crystal & case & functional & remark & log₁₀ of the net reaction rate per surface site (s⁻¹) at 150 °C, side reactions ignored & log₁₀ of the net reaction rate per surface site (s⁻¹) at 250 °C, side reactions ignored & log₁₀ of the net reaction rate per surface site (s⁻¹) at 350 °C, side reactions ignored \\
\hline
amorphous HfO2 with 6.7 OH/nm² & reaction O-H* + Hf(NMe2)4 → O-Hf(NMe2)3* + HNMe2 (Hf(NMe2)4 = tetrakis(dimethylamido)hafnium) at a full inhibitor layer of p-toluidine (bound by toluidine + OH* → C7H8N* + H2O; 4.2 per nm²), at a gas pressure of 10 Pa, in a 1.19 nm² simulation cell & transition-state theory on optB88-vdW//r²SCAN+rVV10 & not checked against measurements; from a constrained structure, not a true saddle; one patch of a glass that a learned potential made; the final products' energy is unknown; with estimated vibrations & -66.9 & -55.2 & -47.2 \\
(110) face of tungsten with a half monolayer of atomic oxygen adsorbed in threefold hollow positions (2×1 periodicity) & reaction Hf(NMe2)4 → Hf(NMe2)3* + NMe2* (Hf(NMe2)4 = tetrakis(dimethylamido)hafnium) at a full inhibitor layer of aniline (bound by aniline → C6H6N* + ½ H2; 3.5 per nm²), less one molecule per cell,, at a gas pressure of 10 Pa, in a 1.70 nm² simulation cell & transition-state theory on optB88-vdW//r²SCAN+rVV10 & not checked against measurements; from a constrained structure, not a true saddle; the product can fall back, so it assumes a further step that takes 1 s; with estimated vibrations & -16.2 & -16.9 & -17.4 \\